Computed values

BaNa2GeO4 (I-42m); DFT-r2SCAN; mass per unit volume 4.49 g/cm3; formation energy with respect to competing phases 12 meV/atom; atomisation energy per atom 4.66 eV atom⁻¹
CdZr2MgLi2 (P3m1); DFT-r2SCAN; mass per unit volume 4.14 g/cm3; formation energy with respect to competing phases 123 meV/atom; atomisation energy per atom 2.88 eV atom⁻¹; total DOS at the Fermi energy 0.73 per eV per atom